{"formula": "interstitial indium near the interface between amorphous HfO2 and the underlying amorphous In3GaZn2O8", "case": "0.5 Å into the amorphous HfO2 from interface 1, bonded to 5 O at charge +3, bonded to 5 O + 1 Zn at charge +1", "xc": "HSE", "remark": "one site in one model; one charge is only metastable; includes a wider rearrangement of the stack; the defect moves or rebonds away from this site; this method missed its lab check", "(+3/+2) charge transition level above the VBM of amorphous In3GaZn2O8 [eV]": 3.26, "trap depth below the conduction band of amorphous In3GaZn2O8, +3/+2 transition [eV]": -1.00, "(+3/+2) charge transition level above the VBM of amorphous HfO2 [eV]": 3.68, "trap depth below the conduction band of amorphous HfO2, +3/+2 transition [eV]": 1.87}
{"formula": "N_O with added H near the a-Al2O3/a-In3GaZn2O8 interface", "case": "0.1 Å into the amorphous In3GaZn2O8 from interface 1", "xc": "TASK", "remark": "one site in one model; a metastable level in HSE06; the glass itself may hold the carrier; the passivant doesn't stay bonded at the defect; includes a wider rearrangement of the stack; its depth differs with its charge; the same calculation in HSE06 missed its lab check", "(+5/+4) charge transition level above the VBM of amorphous In3GaZn2O8 [eV]": 0.88}